First-principles data

When the (100) surface of Ti₅WZn₂ (space group I4/mmm) (d_slab = 11.3 Å) is calculated with hybrid DFT (HSE06) (remark: doubtful: it includes the strain energy of another functional's geometry), the γ_surf is 2.17 J m⁻². When V_{Ag}× (14-fold site) in Mg₂Sc₃Ag₃ (space group C2/m) (32-atom host supercell) is calculated with DFT (r2SCAN), the average outward displacement of the defect's nearest neighbors is -0.026 Å and the largest atomic shift in the host crystal is 0.093 Å. We ran RS-DDH on KNa2YCl6 (space group R3) and found that its calculated widest DOS gap near the Fermi level EF is 8.754 eV and its calculated HOMO-LUMO gap is 8.754 eV. When the (110) surface of BaO6Br2 (space group C2/c) (12.3 Å film) is calculated with HSEsol (remark: doubtful: it includes the strain energy of another functional's geometry), the γ_surf is 0.26 J m⁻². When MoPt₇N₁₆ (space group P1) (two dopants in close proximity) is calculated with DFT (r2SCAN), the shortest Mo···Mo pair distance d_min is 2.812 Å. When a (100)-cut slab of Ba₂OHI (film thickness ~12 Å, plane indexed on the ordered lattice, Pb replacing the outermost Ba atoms) is calculated with TASK, the calculated minimum direct band gap is 4.130 eV. When Ta₂Rh₂In (space group I4/mmm) is calculated with DFT-PBEsol, the C33 is 181.3 GPa, the C44 is 72.94 GPa and the νH is 0.395. We ran hybrid DFT (HSE06) on CdSnO₃ (cadmium metastannate) (space group P2₁/m) and found that its minimum atomic pair distance r_min is 2.000 Å.